Within HSE, Mg4Bi2O (I4/mmm) is found to have a calculated band gap Eg of 0.27 eV. InAlAsSb (P222_1) was studied in r²SCAN, where its formation enthalpy equals -0.34 eV atom⁻¹. Within PBEsol+U, ordered Mg0.25Zn0.75Se (Pm) is found to have a calculated smallest direct gap of 1.719 eV. gamma'-molybdenum monocarbide was studied in r²SCAN, where its density of electronic states g(E) within roughly 0.2 eV on either side of the Fermi level equals 0.334 states/eV per atom. Within PET-OMat-S+D3(BJ) (machine-learned potential), Bi3SbSe2Te4 (R3m) (-1.5% uniaxial strain along [1-100]) is found to have a min. optical phonon freq. at Γ (imag. as negative) of 19.14 1/cm. Hf2ZrTi3N6 (C2/m) (+1.6% uniaxial strain along [100]) was studied in HSE, where its density of electronic states g(E) within roughly 0.4 eV on either side of the Fermi level equals 0.317 states/eV per atom, its energy difference ΔE with respect to the unstrained lattice equals 3.127 meV per atom and its uniaxial stress (tension positive) equals 5.939 GPa. Nb4AuZnC2 (P-6m2) was studied in r²SCAN, where its ρ equals 9.257 g/cm^3, its mean nearest-neighbor separation equals 2.353 Å, its cell parameter a equals 3.150 Å, its unit-cell parameter c equals 13.73 Å and its mean distance between the zinc site and the 12 closest atoms equals 3.004 Å. Within HISS, CaRu2GeAs (I4mm) is found to have a cell volume per atom of 17.6 Å^3/atom. MgPb3SnSe5 (R3m) was studied in GGA-PBEsol (remark: without LO-TO splitting), where its top zone-centre optical mode equals 228 1/cm. Within r²SCAN, magnesium metasilicate (R32) is found to have a cell parameter a of 4.836 Å, a unit-cell parameter c of 12.78 Å, a ρ of 3.864 g/cm^3, a mean nearest-neighbor separation of 1.836 Å, a shortest center-to-vertex distance in the Mg coordination polyhedron of 1.934 Å and a d_max from Mg to its first coordination shell of 2.162 Å. Experiment gives MgSiO3 (phase not stated) a density of 3.16 g/cm³. Au2InSnSb2 (R3m) was studied in GGA-PBEsol, where its cell parameter a equals 4.684 Å, its unit-cell parameter c equals 23.64 Å, its ρ equals 9.662 g/cm^3 and its mean nearest-neighbor separation equals 2.871 Å. Within r²SCAN, Ag4Au4SeS3 (Cm) (remark: doubtful: the cell and its end members may not have kept one structure) is found to have a mixing energy relative to AgAuS and AgAuSe in the P21/m structure of 3.494 meV per atom. SrCuIn2Ge (I4mm) (on the lattice of SrAuIn2Ge) was studied in MS2, where its density of electronic states g(E) within roughly 0.2 eV on either side of the Fermi level equals 0.244 states/eV per atom. RhNiCu2 (Pmm2) was studied in AM05, where its density of electronic states g(E) within roughly 0.4 eV on either side of the Fermi level equals 1.143 states/eV per atom, its near-EF spin polarization equals -16.96 % and its largest local spin magnetic moment μ_spin equals 0.439 Bohr magnetons. Cs2AuBr (R3m) was studied in r²SCAN (remark: doubtful), where its directional harmonic mean hole mass ⟨1/mh*⟩⁻¹ equals 5.854 mₑ. Al2Te2ClBr (Cm) was studied in r2SCAN+D3(BJ) (remark: without LO-TO splitting), where its top zone-centre optical mode equals 525 1/cm. Cd3STe2 (Imm2) was studied in GGA-PBEsol, where its cell volume per atom equals 30.7 Å^3/atom. HgF2 (Pnma) (+3% uniaxial strain along [100]) was studied in DD-r2SCANH, where its calculated smallest direct gap equals 3.970 eV. Within r²SCAN, AlPS3Se (P1) (+1.6% biaxial strain in the (001) plane, other dimensions held) (remark: without LO-TO splitting) is found to have a top zone-centre optical mode of 534 1/cm. anhydrous magnesium chloride (P6_3mc) was studied in r2SCANh, where its calculated band gap Eg equals 7.17 eV. When MgCl2 (R-3m) is measured, the band gap is 9.2 eV. Within r2SCAN+D3(BJ), InGa5Se5S (Cm) (at 2 GPa) is found to have a calculated smallest direct gap of 1.390 eV. In2AlAs3 (Cmc2_1) was studied in r²SCAN, where its min. optical phonon freq. at Γ (imag. as negative) equals 49.03 1/cm, its lattice thermal conductivity (κxx + κyy + κzz)/3 at 300 K equals 15.37 W/m·K and its direction-averaged lattice contribution to the thermal conductivity at 300 K with every element isotopically pure equals 15.39 W/m·K. Within GGA-PBEsol, W3V (Fm-3m) is found to have a density of electronic states g(E) within roughly 0.2 eV on either side of the Fermi level of 0.423 states/eV per atom, an average electron speed at the Fermi level of 7.374 10⁵ m/s, a direction-averaged Drude plasma frequency of 7.151 eV and a mean ρ0 × λ over crystal directions of 8.495 10⁻¹⁶ Ω m². Ir3PtSn8 (Pm-3m) was studied in HSE (remark: doubtful), where its density of electronic states g(E) within roughly 0.4 eV on either side of the Fermi level equals 0.260 states/eV per atom and its mixing energy relative to PtSn2 and IrSn2 in the Fm-3m structure equals -32.99 meV per atom.